Computed values

GGA-PBE gives ordered Sn₀.₅Si₀.₅O₂ [C222₁] a mean electronic relative permittivity of 2.716 and a long-wavelength refractive index (mean over directions) of 1.648. WC predicts that Ca₂ZrRuO₆ [C2/m] (remark: doubtful: it includes the strain energy of another functional's geometry) has an energy of formation of -2.80 eV/atom.